DFT results

Au2CdGeS3Te (Cm) by vdW-DF-cx → density of states within about 0.2 eV of the Fermi level 0.030 states/eV per atom
Ru2PtPdNi4 (Pmm2, #25), with the lattice vectors of Fe2PtPdNi4 by DFT (PBEsol) → density of states within about 0.2 eV of the Fermi level 1.605 states/eV per atom
Hf2NbS3Te3 (P3m1), -1% biaxial strain in the (0001) plane by r2SCAN+D3(BJ) → density of states within about 0.2 eV of the Fermi level 0.473 states/eV per atom, energy relative to the unstrained cell 2.174 meV/atom, mean in-plane stress, positive in tension -1.262 GPa
Sn3Zn2SeTe4 (R3m), on the lattice of Pb3Zn2SeTe4 by DFT (LDA) → density of states within about 0.2 eV of the Fermi level 0.126 states/eV per atom
Pd2Cu2Ag3 (Cm), +3% biaxial strain in the (010) plane by DFT (PBEsol) → density of states within about 0.2 eV of the Fermi level 0.308 states/eV per atom, energy relative to the unstrained cell 4.510 meV/atom, mean in-plane stress, positive in tension 1.231 GPa
Fe2PtPdNi4 (P4/mmm, #123) by DFT (LDA) → density of states within about 0.2 eV of the Fermi level 0.868 states/eV per atom, spin polarisation near the Fermi level -58.42 %, largest spin moment on one atom 2.858 μB, magnetocrystalline anisotropy (positive for an easy axis) -0.013 meV/atom, magnetocrystalline anisotropy per volume (positive for an easy axis) -0.184 MJ/m³, orbital moment of the most magnetic element 0.095 μB
TiMo3N4 (P2/m, #10), (001) biaxial strain, ε∥ = +4.5%, ε⊥ = 0 by DFT (r2SCAN) → density of states within about 0.2 eV of the Fermi level 0.508 states/eV per atom, energy relative to the unstrained cell 84.81 meV/atom, mean in-plane stress, positive in tension 27.62 GPa
Cu2Ge (P4/nmm, #129) by WC → density of states within about 0.2 eV of the Fermi level 0.337 states/eV per atom
MgRh6Pt (C2/m, #12), with the lattice vectors of MgRh6Ni by DFT (r2SCAN) (remark: doubtful: the average over energy may be far from the value at the Fermi level itself, and can even change the other way) → density of states within about 0.2 eV of the Fermi level 1.040 states/eV per atom
YB6 (Pm-3m, #221), +3% uniaxial deformation along [111], cell otherwise fixed by hybrid DFT (HSE06) → density of states within about 0.2 eV of the Fermi level 0.106 states/eV per atom
Fe7Al2 (P-3m1), at 10 GPa by OFR2 → density of states within about 0.2 eV of the Fermi level 0.749 states/eV per atom, spin polarisation near the Fermi level -20.70 %, largest spin moment on one atom 2.256 μB
CoV (Pm-3m, #221), +1% strain applied along the [110] axis by DFT (PBEsol) → density of states within about 0.2 eV of the Fermi level 1.087 states/eV per atom, mean Fermi velocity 2.554 10⁵ m/s, spin polarisation near the Fermi level 66.98 %, largest spin moment on one atom 1.177 μB, magnetocrystalline anisotropy (positive for an easy axis) 0.001 meV/atom, magnetocrystalline anisotropy per volume (positive for an easy axis) 0.016 MJ/m³
PdIn (C2/m, #12) by WC → density of states within about 0.2 eV of the Fermi level 0.370 states/eV per atom
Ba2MgAgAl4 (C2/m, #12), +0.8% strain applied along the [010] axis by DFT (r2SCAN) → density of states within about 0.2 eV of the Fermi level 0.599 states/eV per atom, energy relative to the unstrained cell 0.474 meV/atom, uniaxial stress, positive in tension 0.544 GPa
Ge2S3Te, 2D slab, biaxially strained in plane by -1.6% by DFT (PBEsol) → density of states within about 0.2 eV of the Fermi level 0.278 states/eV per atom, mean in-plane stress, positive in tension -1.835 N/m
Sc2IrRuCo4C2 (I4/mmm) by SOGGA → density of states within about 0.2 eV of the Fermi level 0.553 states/eV per atom, spin polarisation near the Fermi level -45.48 %, largest spin moment on one atom 0.304 μB